Computed values

We ran r²SCAN on the (100) surface of RhCo2Ni (I4/mmm) (7.1 Å film) and found that its net spin moment is 1.46 μB per atom.
When a platinum atom occupying a copper lattice site in chalcostibite copper antimony disulfide (1 out of 8) is calculated with r²SCAN, the substitution energy is 1.05 eV.
When a lead substitutional (site 1 of 4) in aluminum (P31m) (1 out of 54) is calculated with HSE06, the substitution energy is 1.51 eV.
When VWAl (P3m1) is calculated with HSE06 (remark: doubtful: it includes the strain energy of another functional's geometry), the formation energy is -0.23 eV atom⁻¹.
We ran OFR2 on PdPt2AgO6 (Cmmm) and found that its average DOS within approximately ±0.4 eV of the Fermi level is 0.356 states/eV per atom.
When the (11-20) surface plane of SnPbK₂As₂ (P3m1) (10.5-Å-thick slab) is calculated with TM, the valence band maximum below the vacuum level is 3.44 eV.
We ran HSE06 on a neutral aluminum vacancy (next to 2 P and 2 Sb) in Al₅PSb₄ (Imm2) (70 atoms per supercell, pure elements as reference) (remark: doubtful: it includes the strain energy of another functional's geometry) and found that its formation energy E_f is 3.46 eV.
We ran HSE06 on Al₃BNP₃ (Cm) and found that its calculated maximum gap around the Fermi energy is 0.929 eV and its calculated gap between the highest occupied and lowest unoccupied levels is 0.929 eV.
We ran HSE06 on the (11-20) surface of Pt2Cu3Al2 (R3m) (6.9 Å film) and found that its calculated bandgap is 0.00 eV.
We ran PBEsol+DMFT on GaFe₈ (Immm) and found that its calculated bandgap is 0.00 eV.
When neutral oxygen in an interstitial position in PtRh₄Ru₅ (Pm) (40 atoms per supercell, pure elements as reference) is calculated with SevenNet-l3i5 (machine-learned potential), the formation energy E_f is 1.53 eV.
We ran PET-OMat-S (machine-learned potential) on the (001) surface plane of ZrRb₂Cl₂I₄ (C2/m) (19.2-Å-thick slab) and found that its surface energy per unit area is 0.02 J/m^2.
We ran BEEF-vdW on an indium atom occupying a zinc lattice site in Zn₂MgS₃ (Cm) (1 out of 10) and found that its total spin moment per cell is 0.924 Bohr magnetons and its highest spin magnetic moment among all atomic sites is 0.232 Bohr magnetons.
We ran TPSS on Ni₇Pd₃ (P-6m2) and found that its average DOS within approximately ±0.4 eV of the Fermi level is 1.600 states/eV per atom, its spin polarisation in the vicinity of the Fermi level is -61.11 % and its highest spin magnetic moment among all atomic sites is 0.769 Bohr magnetons.
When barium germanate (P2₁2₁2₁) is calculated with rigid-ion Morse (force field), the volume is 17.6 Å3/atom.
We ran PBEsol on the (111) surface plane of Ni₃Sb (Pm-3m) (4.2-Å-thick slab) and found that its electron work function is 4.64 eV.
We ran HSE06 on a cobalt atom occupying an iridium lattice site in Ir₃Nb (Pm-3m) (x_Co = 4.17%) and found that its average DOS within approximately ±0.4 eV of the Fermi level is 0.258 states/eV per atom.
We ran r²SCAN on a bismuth atom occupying a germanium lattice site in calcium metagermanate perovskite (Pnma) (1 out of 8) and found that its cell parameter a is 5.403 Å, its b is 7.573 Å, its lattice parameter c is 5.343 Å, its mean distance between the dopant and its 6 nearest neighbours is 2.140 Å and its lattice volume change on a per-atom basis is 5.548 %.
When Ba6ZrO8 (Fm-3m) is calculated with B3PW91, the volume is 20.8 Å3/atom.
When the (100) surface plane of Zn₄CdO₅ (I-4) (7.3-Å-thick slab) is calculated with PBEsol, the electron affinity χ is 5.08 eV.
We ran HISS on an iron atom occupying a vanadium lattice site (4-fold site) in V₃C₂ (Cmcm) (1 out of 18) and found that its average DOS within approximately ±0.4 eV of the Fermi level is 0.355 states/eV per atom.
We ran PET-OMat-S (machine-learned potential) on a germanium atom occupying an antimony lattice site in SnAuSb (F-43m) (1 out of 8) and found that its substitution energy is 0.22 eV.
We ran BEEF-vdW on a (100) film of InPtRhSc (thickness ≈ 11 Å, Sn substituted for the outermost In) and found that its electron work function is 4.12 eV.
When In₆CPN (P-1) is calculated with OFR2, the average DOS within approximately ±0.4 eV of the Fermi level is 0.240 states/eV per atom.